First-principles data

formula; space group; system; method; result
Al3GaNi4; P6/mmm; -; r2SCAN; net moment 0.00 μB per atom
ZnBe3Te4; P3m1; interstitial H; r2SCAN, against HSE06's band edges; "defect's donor level, below the conduction-band bottom 2.15 eV; defect's acceptor level, above the valence-band top 0.46 eV; defect's deepest level, from the nearer band edge 0.46 eV; formation energy of interstitial H⁺ at the valence-band top 1.70 eV"
Sn10In12Y2PTe23; Imm2; (103) surface plane; r2SCAN+rVV10; surface energy 0.38 J/m²
Li3IrPd4Cd4In4; Fm-3m; (311) surface; r2SCAN+rVV10; surface energy 1.33 J/m²
RbYSeS; R3m; -; HSE06+D3; volume 27.4 Å³ per atom
Bi2Ba4S7; R-3m; -; HSE06 with spin-orbit coupling; "excess of the least direct gap over the band gap by HSE06 with spin-orbit coupling 0.00 eV; narrowing of HSE06's band gap by spin-orbit coupling 0.52 eV"
TeSe3; P3121; -; r2SCAN+rVV10; net moment 0.00 μB per atom
YTeCl; Pnma; -; r2SCAN; energy of formation -2.04 eV per atom